DFT results

Task: estimate the r²SCAN-D4//ωB97X-D3(BJ) result for the formation of the Ga(CF3)⁺/CF3⁻ ion pair in electron collisions with free Ga(CF3)2 molecules (remark: not checked against measurements).
Answer: reaction threshold energy from thermochemistry at 0 K 8.07 eV

Task: estimate the B2GP-PLYP-D3(BJ)//ωB97X-D3(BJ) result for the gas-phase ion-pair formation e⁻ + ScCl2(NHMe) → ScCl(NHMe)⁺ + Cl⁻ + e⁻ (remark: not checked against measurements).
Answer: reaction threshold energy from thermochemistry at 0 K 8.08 eV